Calculated properties

rev-vdW-DF2 gives Ru(CH3NC(CH3)NCH2)* on Ru(0001) a shortest adsorbate-surface Ru-Ru bond length of 2.32 Å, a smallest bond length between C of the adsorbate and Ru of the surface of 2.18 Å, a smallest bond length between H of the adsorbate and Ru of the surface of 1.97 Å, a smallest bond length between N of the adsorbate and Ru of the surface of 2.05 Å, a C–H bond length in the adsorbate of 1.17 Å and a longest intra-adsorbate C-N bond length of 1.46 Å.